Simulation summary

Task: estimate the PET-OMAD-S (machine-learned potential) result for a neutral vacancy on the Sn sublattice (V_Sn) (9-fold site) in Sn3RhLa (I4mm, no. 107) (25 atoms per supercell, pure elements as reference).
Answer: energy of formation 1.5 eV